First-principles data

[PBEsol on HSE06 geometries] gallium mononitride, vacant Ga site paired with a substitutional Fe impurity at the Ga site, charge -3, spin 5/2, about C1 symmetry, nucleus: N with 3 Ga at 1.91 to 1.94 Å and 1 Fe at 2.03 Å, 2.03 Å from the atom with the most spin: a_iso(¹⁴N) = 6.31 MHz, ¹⁴N dipolar HFCC A_dip (A∥ = A_iso + 2A_dip) = 1.02 MHz, CQ(¹⁴N) = -0.88 MHz, integrated spin magnetization in the atom's Voronoi volume = 0.154 electrons
[HSE06] β-Si3N4 (P63/m), Au on Si's site, charge 0, spin 1/2, about C1 symmetry, nucleus: N with 2 Si at 1.73 to 1.74 Å and 1 Au at 2.05 Å, 3.05 Å from the atom with the most spin (remark: the ground state is unsure): a_iso(¹⁴N) = 13.0 MHz, ¹⁴N dipolar HFCC A_dip (A∥ = A_iso + 2A_dip) = 6.77 MHz, integrated spin magnetization in the atom's Voronoi volume = 0.106 electrons, PAW-sphere s spin population of the atom = 0.006 electrons, spin-up minus spin-down p occupation in the atom's PAW sphere = 0.074 electrons
[HSE06] sinoite (disilicon dinitride oxide), N on the O site, charge +1, spin 1, about Cs symmetry, nucleus: N with 3 Si at 1.69 to 1.74 Å, 2.79 Å from the atom with the most spin, mean of 2 alike (remark: HSE06, which gave the structure, may spread the hole too far): a_iso(¹⁴N) = 0.71 MHz, ¹⁴N dipolar HFCC A_dip (A∥ = A_iso + 2A_dip) = 1.53 MHz, CQ(¹⁴N) = -1.73 MHz, nuclear quadrupole coupling asymmetry η = 0.06, integrated spin magnetization in the atom's Voronoi volume = 0.050 electrons, PAW-sphere s spin population of the atom = 0.001 electrons
[HSE06] aluminium nitride, H at an interstitial site paired with a substitutional O impurity at the N site, charge +1, spin 1/2, about Cs symmetry, nucleus: N with 4 Al at 1.89 to 1.92 Å and 1 H at 2.14 Å, 2.14 Å from the atom with the most spin (remark: this charge is never the stable one): a_iso(¹⁴N) = 8.74 MHz, ¹⁴N dipolar HFCC A_dip (A∥ = A_iso + 2A_dip) = 2.94 MHz, CQ(¹⁴N) = 0.21 MHz, nuclear quadrupole coupling asymmetry η = 0.10, integrated spin magnetization in the atom's Voronoi volume = 0.051 electrons, PAW-sphere s spin population of the atom = 0.004 electrons